Computed values

Formula & System & Method & Remark & Result \\
\hline
water-induced Ge–H bond scission in the GeH(GeH3)2–H cluster model of Ge in aqueous media & 1 further explicit water, in pure water, direct path with no adduct & ωB97M-V/SMD//B3LYP-D4 & this method missed its lab check; ωB97M-V's barriers for Ge and SiGe are far above those from measured etch rates & Gibbs free energy of activation ΔG‡ at 25 °C for the greatest climb from the reactants or any previously reached minimum 211.9 kJ mol⁻¹; log10 of the Eyring rate constant per bond (s⁻¹) in pure water at 25 °C -24.3 \\
aqueous-phase water attack that cleaves the Si-C bond of a low-k carbon-doped oxide model (the Si(OH)3-CH3 cluster) & direct mechanism in pure water, no adduct, 3 extra explicit H2O, alternative to the lowest-energy path found & LC-ωPBE-D3(BJ)/SMD//B3LYP-D4 & this method missed its lab check & Gibbs free energy of activation ΔG‡ at 25 °C for the greatest climb from the reactants or any previously reached minimum 208.8 kJ mol⁻¹ \\
the aqueous cleavage of the Ge-O bond of Ge(OH)3-OSiH3 (a cluster model of SiGe's oxide) by acid hydrolysis with H3O⁺ & 3 further explicit waters, etchant at 1 mol/L, associative path & r2SCAN-D4/SMD//B3LYP-D4 & this method missed its lab check; probably too high, as the hydronium must stay beside the bond & Gibbs free energy of activation ΔG‡ at 25 °C for the greatest climb from the reactants or any previously reached minimum 54.1 kJ mol⁻¹; log10 of the Eyring rate constant per bond (s⁻¹) at 25 °C and 1 M etchant 3.3 \\
Si–H bond rupture in aqueous medium with F⁻ as the etching species (SiGe represented by the cluster Si(GeH3)2(OH)–H) & 1 M etchant, 3 more waters treated explicitly, associative channel & ωB97M-V/C-PCM//B3LYP-D4 & this method missed its lab check; rough, as its top isn't a saddle & Gibbs free energy of activation ΔG‡ at 25 °C for the greatest climb from the reactants or any previously reached minimum 82.3 kJ mol⁻¹; log10 of the Eyring rate constant per bond (s⁻¹) at 25 °C and 1 M etchant -1.6 \\
the aqueous cleavage of the B-F bond of [BF3-F]⁻ by acid hydrolysis with H3O⁺ & 3 further explicit waters, etchant at 1 mol/L, direct path with no adduct & r2SCAN-D4/SMD//B3LYP-D4 & this method missed its lab check & Gibbs free energy of activation ΔG‡ at 25 °C for the greatest climb from the reactants or any previously reached minimum 115.4 kJ mol⁻¹; log10 of the Eyring rate constant per bond (s⁻¹) at 25 °C and 1 M etchant -7.4 \\
the aqueous cleavage of the Zr-O bond of Zr(OH)3-OZr(OH)3 (a cluster model of ZrO2) by two HF & 3 further explicit waters, etchant at 1 mol/L, its parts already together, a path on which the metal first binds the new group & LC-ωPBE-D3(BJ)/SMD//B3LYP-D4 & this method missed its lab check; the metal has fewer neighbors than in many solids, so may react far more easily than its film; the metal may hold too few waters; ωB97M-V's barriers on metals are below measured ones; forms with a further bridge, which can be much lower, were left out & Gibbs free energy of activation ΔG‡ at 25 °C for the greatest climb from the reactants or any previously reached minimum 51.8 kJ mol⁻¹; base-10 logarithm of the per-bond Eyring rate in s⁻¹ at 25 °C and a pre-associated etchant concentration of 1 mol L⁻¹ 3.7 \\
aqueous-phase Si–O bond scission by H3PO4 + H3O⁺ in the SiO2 model cluster SiF3-OSi(OH)3 & microsolvated by 3 additional H2O, c(preassociated etchant) = 1 mol/L, associative path & r2SCAN-D4/SMD//B3LYP-D4 & this method missed its lab check & Gibbs free energy of activation ΔG‡ at 25 °C for the greatest climb from the reactants or any previously reached minimum 45.7 kJ mol⁻¹; base-10 logarithm of the per-bond Eyring rate in s⁻¹ at 25 °C and a pre-associated etchant concentration of 1 mol L⁻¹ 4.8 \\
oxidative attack by H2O2 on the Si–H bond of Si(OH)2F-H in water & pathway other than the lowest located, oxidation via two or more elementary steps, 3 additional waters treated explicitly, 1 molar etchant & DLPNO-CCSD(T)/CBS//B3LYP-D4 plus ωB97M-V/SMD solvation & this method missed its lab check & Gibbs free energy of activation ΔG‡ at 25 °C for the greatest climb from the reactants or any previously reached minimum 112.3 kJ mol⁻¹ \\
Si–Ge oxidation by ClO⁻(aq) in SiGe modeled as the SiH2(GeH3)-GeH3 cluster & explicit solvation by 3 extra waters, 1 molar etchant, oxidation in more than one elementary step & r2SCAN-D4/SMD//B3LYP-D4 & this method missed its lab check; ωB97M-V's barriers for Ge and SiGe are far above those from measured etch rates & Gibbs free energy of activation ΔG‡ at 25 °C for the greatest climb from the reactants or any previously reached minimum 45.8 kJ mol⁻¹; log10 of the Eyring rate constant per bond (s⁻¹) at 25 °C and 1 M etchant 4.8 \\
reaction Si(OH)3-OSi(OH)3 + HF + HCl (aq, Si-O cleavage, SiO2 cluster model) & microsolvated by 3 additional H2O, c(preassociated etchant) = 1 mol/L, associative path & PBE0-D3(BJ)/SMD//B3LYP-D4 & this method missed its lab check & Gibbs free energy of activation ΔG‡ at 25 °C for the greatest climb from the reactants or any previously reached minimum 49.5 kJ mol⁻¹; base-10 logarithm of the per-bond Eyring rate in s⁻¹ at 25 °C and a pre-associated etchant concentration of 1 mol L⁻¹ 4.1 \\
Si-Cl bond breaking in SiCl(OH)2-Cl (etch species: HF2⁻, solvent: water) & 1 M etchant, 3 more waters treated explicitly, associative channel & ωB97M-V/SMD//B3LYP-D4 & this method missed its lab check & Gibbs free energy of activation ΔG‡ at 25 °C for the greatest climb from the reactants or any previously reached minimum 31.5 kJ mol⁻¹; log10 of the Eyring rate constant per bond (s⁻¹) at 25 °C and 1 M etchant 7.3; log10 k_Eyring (second order, per bond, k in L mol⁻¹ s⁻¹, dilute limit, 25 °C) 7.3 \\
the aqueous cleavage of the Ge-H bond of GeH(SiH3)(OH)-H (a cluster model of SiGe) by HF2⁻ & 3 further explicit waters, etchant at 1 mol/L, associative path & PBE0-D3(BJ)/SMD//B3LYP-D4 & this method missed its lab check; ωB97M-V's barriers for Ge and SiGe are far above those from measured etch rates & Gibbs free energy of activation ΔG‡ at 25 °C for the greatest climb from the reactants or any previously reached minimum 113.9 kJ mol⁻¹; log10 of the Eyring rate constant per bond (s⁻¹) at 25 °C and 1 M etchant -7.2 \\
Ge-H bond cleavage in GeH2(SiH3)-H (SiGe cluster model) by aqueous HF & 3 more waters included explicitly, 1 mol dm⁻³ etchant, proceeds directly with no adduct & PBE0-D3(BJ)/SMD//B3LYP-D4 & this method missed its lab check; ωB97M-V's barriers for Ge and SiGe are far above those from measured etch rates & Gibbs free energy of activation ΔG‡ at 25 °C for the greatest climb from the reactants or any previously reached minimum 141.8 kJ mol⁻¹; log10 of the Eyring rate constant per bond (s⁻¹) at 25 °C and 1 M etchant -12.0 \\
aqueous-phase Si–O bond scission by HF + H3O⁺ in the SiO2 model cluster SiF3-OSi(OH)F2 & microsolvated by 3 additional H2O, c(preassociated etchant) = 1 mol/L, associative path & ωB97M-V/SMD//B3LYP-D4 & this method missed its lab check & Gibbs free energy of activation ΔG‡ at 25 °C for the greatest climb from the reactants or any previously reached minimum 40.4 kJ mol⁻¹; base-10 logarithm of the per-bond Eyring rate in s⁻¹ at 25 °C and a pre-associated etchant concentration of 1 mol L⁻¹ 5.7 \\
H3PO4-mediated Al–O bond scission in [Al(OH)3–OSi(OH)3]⁻ (Al silicate cluster model) in water & alternative path (not the lowest found) with the incoming ligand adding to the metal first, 3 extra explicit waters, 1 M etchant & ωB97M-V/C-PCM//B3LYP-D4 & this method missed its lab check; the metal has fewer neighbors than in many solids, so may react far more easily than its film; the metal may hold too few waters; ωB97M-V's barriers on metals are below measured ones; forms with a further bridge, which can be much lower, were left out & Gibbs free energy of activation ΔG‡ at 25 °C for the greatest climb from the reactants or any previously reached minimum 59.0 kJ mol⁻¹ \\
reaction of SiH2(NH2)-NHSiH3 (H-rich nitride or polysilazane model cluster) with liquid water to break the Si–N bond & associative reaction in pure water with 3 more waters included explicitly & r2SCAN-D4/SMD//B3LYP-D4 & this method missed its lab check; ωB97M-V's Si-N barriers are far below those from measured etch rates & Gibbs free energy of activation ΔG‡ at 25 °C for the greatest climb from the reactants or any previously reached minimum 69.5 kJ mol⁻¹; log10 of the Eyring rate constant per bond (s⁻¹) in pure water at 25 °C 0.6 \\
aqueous-phase scission of the germanium–oxygen bond in GeF3-OGe(OH)3 (a molecular model for GeO2) by HCl & microsolvated by 3 additional H2O, c(preassociated etchant) = 1 mol/L, associative path & PBE0-D3(BJ)/SMD//B3LYP-D4 & this method missed its lab check & Gibbs free energy of activation ΔG‡ at 25 °C for the greatest climb from the reactants or any previously reached minimum 22.9 kJ mol⁻¹; base-10 logarithm of the per-bond Eyring rate in s⁻¹ at 25 °C and a pre-associated etchant concentration of 1 mol L⁻¹ 8.8 \\
aqueous cleavage of the Si-Ge bond of Si(OSiH3)(GeH3)2-GeH3 (a cluster model of SiGe under its native oxide) by HF & 1 M etchant, 3 more waters treated explicitly, associative channel, distinct from the lowest-lying path found & PBE0-D3(BJ)/SMD//B3LYP-D4 & this method missed its lab check; ωB97M-V's barriers for Ge and SiGe are far above those from measured etch rates & Gibbs free energy of activation ΔG‡ at 25 °C for the greatest climb from the reactants or any previously reached minimum 88.6 kJ mol⁻¹ \\
Si–N bond cleavage by HF at Si(OH)2-NH in the Si(OH)2NH(SiH2NH)3 ring (silicon nitride cluster model) in aqueous solution & 1 M etchant, 3 more waters treated explicitly, associative channel, distinct from the lowest-lying path found & ωB97M-V/C-PCM//B3LYP-D4 & this method missed its lab check; ωB97M-V's Si-N barriers are far below those from measured etch rates & Gibbs free energy of activation ΔG‡ at 25 °C for the greatest climb from the reactants or any previously reached minimum 62.9 kJ mol⁻¹ \\
Si-H bond cleavage in SiH(GeH3)F-H (SiGe cluster model) by aqueous OH⁻ & 1 M etchant, 3 more waters treated explicitly, associative channel & r2SCAN-D4/SMD//B3LYP-D4 & this method missed its lab check; rough, as its top isn't a saddle & Gibbs free energy of activation ΔG‡ at 25 °C for the greatest climb from the reactants or any previously reached minimum 40.2 kJ mol⁻¹; log10 of the Eyring rate constant per bond (s⁻¹) at 25 °C and 1 M etchant 5.8 \\
H3PO4-induced Si–O scission in the Si(SiH3)3-OH cluster model of silicon under aqueous conditions & 3 more waters included explicitly, 1 mol dm⁻³ etchant, proceeds directly with no adduct & PBE0-D3(BJ)/SMD//B3LYP-D4 & this method missed its lab check & Gibbs free energy of activation ΔG‡ at 25 °C for the greatest climb from the reactants or any previously reached minimum 59.8 kJ mol⁻¹; log10 of the Eyring rate constant per bond (s⁻¹) at 25 °C and 1 M etchant 2.3 \\
Ti–O bond cleavage in Ti(OH)3-OTi(OH)3 (TiO2 cluster model) by two HF molecules in aqueous solution & 3 extra explicit H2O, [preassociated etchant] = 1 M, via initial coordination of the entering group to the metal & PBE0-D3(BJ)/SMD//B3LYP-D4 & this method missed its lab check; the metal has fewer neighbors than in many solids, so may react far more easily than its film; the metal may hold too few waters; ωB97M-V's barriers on metals are below measured ones; forms with a further bridge, which can be much lower, were left out & Gibbs free energy of activation ΔG‡ at 25 °C for the greatest climb from the reactants or any previously reached minimum 40.8 kJ mol⁻¹; base-10 logarithm of the per-bond Eyring rate in s⁻¹ at 25 °C and a pre-associated etchant concentration of 1 mol L⁻¹ 5.6 \\
reaction of the OH⁻ anion with GeH2(OH)–TeGeH3 (model compound for GeTe) that cleaves the Ge–Te linkage in water & 3 more waters included explicitly, 1 mol dm⁻³ etchant, proceeds directly with no adduct & LC-ωPBE-D3(BJ)/SMD//B3LYP-D4 & this method missed its lab check & Gibbs free energy of activation ΔG‡ at 25 °C for the greatest climb from the reactants or any previously reached minimum 52.6 kJ mol⁻¹; log10 of the Eyring rate constant per bond (s⁻¹) at 25 °C and 1 M etchant 3.6 \\
hydrolysis of the Si-Si bond in SiH(SiH3)2-SiH3 (a cluster model of silicon) in aqueous solution & extra explicit H2O: 3, medium: pure water, mechanism: direct with no adduct & ωB97M-V/SMD//B3LYP-D4 & this method missed its lab check & Gibbs free energy of activation ΔG‡ at 25 °C for the greatest climb from the reactants or any previously reached minimum 141.2 kJ mol⁻¹; log10 of the Eyring rate constant per bond (s⁻¹) in pure water at 25 °C -12.0 \\
aqueous cleavage of the Y-O bond of Y(OH)2(H2O)-OSi(OH)3 (a cluster model of a silicate of Y) by acid hydrolysis with H3O⁺ & microsolvated by 3 additional H2O, c(etchant) = 1 mol/L, bond hydrolysis & ωB97M-V/C-PCM//B3LYP-D4 & this method missed its lab check; the metal has fewer neighbors than in many solids, so may react far more easily than its film; the metal may hold too few waters; ωB97M-V's barriers on metals are below measured ones; forms with a further bridge, which can be much lower, were left out & Gibbs free energy of activation ΔG‡ at 25 °C for the greatest climb from the reactants or any previously reached minimum 45.6 kJ mol⁻¹; log10 of the Eyring rate constant per bond (s⁻¹) at 25 °C and 1 M etchant 4.8 \\
aqueous cleavage of the Si-Si bond of Si(OSiH3)2(SiH3)-SiH3 (a cluster model of silicon under its native oxide) by water & extra explicit H2O: 3, medium: pure water, mechanism: direct with no adduct & r2SCAN-D4/SMD//B3LYP-D4 & this method missed its lab check & Gibbs free energy of activation ΔG‡ at 25 °C for the greatest climb from the reactants or any previously reached minimum 86.4 kJ mol⁻¹; log10 of the Eyring rate constant per bond (s⁻¹) in pure water at 25 °C -2.3 \\
aqueous-phase reaction in which the HO2⁻ anion oxidizes the Si-H bond of a Si(SiH3)(OH)2-H cluster used to model silicon & explicit solvation by 3 extra waters, 1 molar etchant, oxidation in more than one elementary step & DLPNO-CCSD(T)/CBS//B3LYP-D4 plus ωB97M-V/SMD solvation & this method missed its lab check & Gibbs free energy of activation ΔG‡ at 25 °C for the greatest climb from the reactants or any previously reached minimum 50.3 kJ mol⁻¹; log10 of the Eyring rate constant per bond (s⁻¹) at 25 °C and 1 M etchant 4.0 \\
the aqueous cleavage of the Al-O bond of Al(OH)2(H2O)-OAl(OH)2(H2O) (a cluster model of Al2O3) by HBr & 3 further explicit waters, etchant at 1 mol/L, its parts already together, direct path with no adduct & ωB97M-V/SMD//B3LYP-D4 & this method missed its lab check; the metal has fewer neighbors than in many solids, so may react far more easily than its film; the metal may hold too few waters; ωB97M-V's barriers on metals are below measured ones; forms with a further bridge, which can be much lower, were left out & Gibbs free energy of activation ΔG‡ at 25 °C for the greatest climb from the reactants or any previously reached minimum 49.6 kJ mol⁻¹; base-10 logarithm of the per-bond Eyring rate in s⁻¹ at 25 °C and a pre-associated etchant concentration of 1 mol L⁻¹ 4.1 \\
cleavage by H3PO4 in water of the Si–N bond of a corner SiF-NH unit in the silicon nitride cage cluster Si4(NH)6 with its remaining corners capped by H & 1 M etchant, 3 more waters treated explicitly, associative channel & PBE0-D3(BJ)/SMD//B3LYP-D4 & this method missed its lab check; ωB97M-V's Si-N barriers are far below those from measured etch rates & Gibbs free energy of activation ΔG‡ at 25 °C for the greatest climb from the reactants or any previously reached minimum 27.9 kJ mol⁻¹; log10 of the Eyring rate constant per bond (s⁻¹) at 25 °C and 1 M etchant 7.9 \\
the aqueous oxidation of the Ge-Si bond of GeH(SiH3)(OH)-SiH3 (a cluster model of SiGe) by peracetic acid & 3 further explicit waters, etchant at 1 mol/L, multistep oxidation & PBE0-D3(BJ)/SMD//B3LYP-D4 & this method missed its lab check; ωB97M-V's barriers for Ge and SiGe are far above those from measured etch rates & Gibbs free energy of activation ΔG‡ at 25 °C for the greatest climb from the reactants or any previously reached minimum 72.5 kJ mol⁻¹; log10 of the Eyring rate constant per bond (s⁻¹) at 25 °C and 1 M etchant 0.1 \\
aqueous cleavage of the Si-O bond of SiH3-OSiH3 (a cluster model of hydrogen silsesquioxane) by water (helped by H3PO4) & 1 M etchant, 3 more waters treated explicitly, associative channel, distinct from the lowest-lying path found & r2SCAN-D4/SMD//B3LYP-D4 & this method missed its lab check & Gibbs free energy of activation ΔG‡ at 25 °C for the greatest climb from the reactants or any previously reached minimum 76.4 kJ mol⁻¹ \\
the aqueous cleavage of the Si-Si bond of SiH2(OH)-SiH3 (a cluster model of silicon) by HF & 3 further explicit waters, etchant at 1 mol/L, associative path & ωB97M-V/C-PCM//B3LYP-D4 & this method missed its lab check & Gibbs free energy of activation ΔG‡ at 25 °C for the greatest climb from the reactants or any previously reached minimum 92.2 kJ mol⁻¹; log10 of the Eyring rate constant per bond (s⁻¹) at 25 °C and 1 M etchant -3.4 \\